Calculated properties

[r2SCAN+rVV10+SOC] orthorhombic PtRu2GaAl2 (space group Cmmm, no. 65), (100) face, thickness t = 10.6 Å: work function = 4.93 eV
[PBE+D3(BJ)] monoclinic TaWS2Se2 (space group Pm, no. 6), ultrathin sheet, thickness 1 layer (remark: doubtful): work function = 5.47 eV